First-principles data

1. hexagonal NiSbSr (space group P-6m2): r²SCAN+rVV10 CIE L* 72, a* value -12, CIE b* 24, C*ab 27